{"compound": "Ag3Ga8Y3(100)", "space_group": "Immm", "method": "DFT (r2SCAN)", "workfunction [eV]": 4.28}
{"compound": "AgLuSb2(111)", "space_group": "P4/nmm", "method": "DFT (r2SCAN)", "workfunction [eV]": 4.35}
{"compound": "AgCu2PTe4", "space_group": "I-42m", "system": "(102) surface", "method": "r2SCAN+rVV10", "workfunction [eV]": 5.28}
{"compound": "μ-phase Ni7Ta6(10-14)", "method": "DFT (r2SCAN)", "workfunction [eV]": 4.11}
{"compound": "GeTe2 (germanium ditelluride)", "space_group": "P-3m1", "system": "(11-21) facet", "method": "r2SCAN+rVV10", "workfunction [eV]": 4.89}
{"compound": "CoGa8Y2(112)", "space_group": "P4/mmm", "system": "no spin", "method": "DFT (r2SCAN)", "workfunction [eV]": 3.98}
{"compound": "GaGeO2(01-18)", "space_group": "R-3m", "method": "DFT (r2SCAN)", "workfunction [eV]": 4.82}
{"compound": "CaPtSi(520)", "space_group": "P213", "method": "DFT (r2SCAN)", "workfunction [eV]": 3.79}
{"compound": "As4SrTh3(102)", "space_group": "Pmmm", "method": "r2SCAN+rVV10", "workfunction [eV]": 3.01}
{"compound": "BiO2Sm2(101)", "space_group": "I4/mmm", "method": "r2SCAN+rVV10", "workfunction [eV]": 3.95}
{"compound": "Co3Ge2(10-11)", "space_group": "R-3m", "method": "DFT (r2SCAN)", "workfunction [eV]": 4.68}
{"compound": "Nb4VZnSb2", "space_group": "I4/mcm", "system": "(211) surface", "method": "DFT (r2SCAN)", "workfunction [eV]": 3.73}